Computed values

We ran r2SCAN meta-GGA on an O atom (bonded to 1 In, 1 Ga and 1 Zn; 2.55 Å from the defect) at an O vacancy (charge +2; the missing O was bonded to 2 Ga and 1 Zn; nearest metals Ga at 1.8 Å, Zn at 2.0 Å, Ga at 2.1 Å, Ga at 3.3 Å and Ga at 3.7 Å) in underdense amorphous InGaZnO4 of density 5.53 g/cm³ (remark: not checked against measurements; a learned potential made the glass; without the cell's charged background, about 0.2 eV higher per unit of positive charge; with the core hole its sign may differ) and found that its initial-state O 1s binding-energy shift (relative to its element's mean in the defect-free film) is -0.18 eV and its initial-state O 1s binding-energy shift (relative to the same atom without the defect) is -0.07 eV.